Simulation summary

r2SCAN run on ScHf2Sb (Cmcm) finished: density = 9.48 g cm⁻³, formation energy with respect to competing phases = -35 meV atom⁻¹, cohesive energy (E_coh) = 5.45 eV per atom, DOS(EF) = 0.75 per eV per atom
HSE06 run on SmCuO2 (R-3m) (remark: 4f levels left out) finished: calculated energy gap = 3.80 eV
r2SCAN run on Ce2Co12Ge7 (#174) (remark: the magnetic order is undecided) finished: site magnetic moment (max.) = 1.45 μB, magnetisation μ0M = 0.39 T, modulus of the electron spin polarization P(EF) = 31 %
a hydrogen-like model (on r2SCAN's band mass) run on InSbSe3 (#62), Si at the In position (Si(In)) (remark: a hydrogen-like estimate) finished: donor CTL below the CB minimum = 0.01 eV, distance of the deepest charge transition level from the closer band edge = 0.01 eV
r2SCAN run on ScTiN2 (#166), dilute Ru solute finished: Ru solution enthalpy = 1.38 eV, E_sol(Ru) at the solubility limit = 1.38 eV, change in crystal volume on incorporating a single ruthenium impurity = -0.1 Å3
r2SCAN+rVV10 run on Sr2IrO5 (#62) finished: density = 6.97 g cm⁻³, formation energy with respect to competing phases = 4 meV atom⁻¹, cohesive energy (E_coh) = 5.34 eV per atom
r2SCAN run on Hf2CuGe2 (#12) finished: shear modulus of elasticity = 79 GPa, modulus of elasticity = 201 GPa
r2SCAN run on (310) Ti3Si2 surface (#127) finished: specific surface energy = 2.37 J/m2